First-principles data

Compound, Symmetry, Case, Theory, Remark, Result
monoclinic hafnia, -, Si-Y pair (Si(Hf)–Y(Hf)), HSE06, the host may rearrange around Si_Hf–Y_Hf(+1), spin magnetic moment in the +1 charge state 2 μ_B
SrCu₃O₄(1 2 0) surface, Cmmm, "terminated by SrCu₃O₄ over SrCu₃O₄, from the bulk band edges", r²SCAN, -, electron affinity 4.0 eV
half-Heusler ScNiBi, F4̄3m, "O-for-Bi substitution, under the most favorable growth conditions for the defect", r2SCAN with HSE06 band edges, further charges may be stable, energy of formation for net charge -2 with the electron chemical potential at the VBM 4.92 eV; energy of formation for net charge -3 with the electron chemical potential at the VBM 5.10 eV
Sr₂CaO₃(213̄2) surface, P3̄m1, "terminated by Sr₂CaO₃ over Sr₂CaO₃, from the bulk band edges", r²SCAN, -, electron affinity 0.2 eV